Computed values

Crystal & Space group & System & Functional & avg. NN distance rNN [Å] & Height difference between the highest and lowest nuclei in the film [Å] & Shortest interatomic distance [Å] \\
\hline
TiNbAl6(010) surface & C2/m, no. 12 & 9.5 Å slab & r²SCAN & 2.688 & 7.722 & 2.657 \\
YZr5Zn6(001) surface & Immm, no. 71 & 14.1 Å slab & r²SCAN & 2.854 & 12.04 & 2.807 \\
CdSe(110) surface & P42/mnm, no. 136 & 7.9 Å slab & HSE & 2.595 & 5.613 & 2.576 \\
ZrMn2B2(100) surface & I4/mmm, no. 139 & 11.8 Å slab & r²SCAN & 2.102 & 10.75 & 1.659 \\